Simulation summary

Compound; Symmetry; System; Method; Remark; Result
hexagonal SiC (carborundum); P6₃mc; interstitial Na atom at a (6,2) stacking fault (double Shockley type) on the (0001) plane, 4H structure, stacking in Zhdanov notation toward the Si-polar face, net charge +1, ΔE = E(site) − E(most stable bulk site on the polar fault's lower-energy side); PBEsol on rescaled r2SCAN geometries (VASP); "not checked against measurements; uncertain by about 0.01 eV from the potential step across the fault"; "site energy E_site for a position adjacent to 4 C and offset 2.2 Å from the middle of the fault toward the anion-polar face 1.382 eV; site energy E_site for a position adjacent to 4 C and offset 4.7 Å from the middle of the fault toward the anion-polar face 1.336 eV"
cubic Al₃Sc (scandium trialuminide); Pm-3m; Mg_Al at the (111) APB, shift vector (1/2)[1-10], taking its bulk site as zero; RPBE on rescaled r2SCAN geometries (VASP); not checked against measurements; "E_site at d = 1.1 Å from the fault center (neighbors: 8 Al, 4 Sc) 0.079 eV; E_site at d = 1.1 Å from the fault center (neighbors: 9 Al, 3 Sc) -0.238 eV"
cubic C (carbon); Fd-3m; Sn_C at the (111) intrinsic stacking fault, charge state 0, relative to its bulk site; r2SCAN (VASP); not checked against measurements; "segregation energy in a hexagonally stacked layer 0.3 Å from the fault centre -0.877 eV; segregation energy in a hexagonally stacked layer 1.8 Å from the fault centre -0.375 eV; E_seg (cubic stacking, 2.3 Å from the fault midplane) -0.396 eV; E_seg (cubic stacking, 3.9 Å from the fault midplane) 0.117 eV; E_seg (cubic stacking, 10.1 Å from the fault midplane) 0.000 eV"
cubic InAs (indium(III) arsenide); F-43m; Cd_In at the (111) intrinsic stacking fault, charge q = -1, vs. the same site in the bulk on the polar fault's lower-energy side; PBEsol on rescaled r2SCAN geometries (VASP); "not checked against measurements; uncertain by about 0.005 eV from the potential step across the fault"; "segregation energy in a hexagonally stacked layer 0.4 Å from the fault centre towards the cation face 0.025 eV; site energy E_site in hexagonal (ABA) stacking at a distance of 3.1 Å from the central plane of the fault in the anion-face direction 0.006 eV"